DFT results

Formula & Space group & Case & Method & Result & observed \\
\hline
antiperovskite Mn3GaC & Pm-3m & on the lattice of Mn3AlC & LDA & electronic density of states near the Fermi level (within about 0.2 eV) 0.783 states/eV per atom; degree of spin polarisation around EF -39.56 %; max. atomic spin moment ms 1.472 μB & unstrained Mn3GaC (cubic, Pm-3m): ordered moment 1.8 μB (for Mn, 4.2 K) \\
AgCu5Sn2 & Pm & +1% biaxial strain in the (001) plane, other dimensions held & LDA & electronic density of states near the Fermi level (within about 0.2 eV) 0.269 states/eV per atom; total energy per atom referenced to zero strain 2.246 meV atom⁻¹; average in-plane stress (tensile positive) 2.739 GPa & - \\
rhombohedral Cu2SbBr & No. 166 & - & r2SCAN & electronic density of states near the Fermi level (within about 0.2 eV) 0.319 states/eV per atom; mean magnitude of the group velocity on the Fermi surface 7.232 10⁵ m/s & - \\
hexagonal Ti3Co3Ge2Si & No. 174 & +3.6% uniaxial strain along [1-100], other dimensions held & PBEsol & electronic density of states near the Fermi level (within about 0.2 eV) 0.840 states/eV per atom; total energy per atom referenced to zero strain 15.03 meV atom⁻¹; uniaxial tensile stress (negative in compression) 9.710 GPa & - \\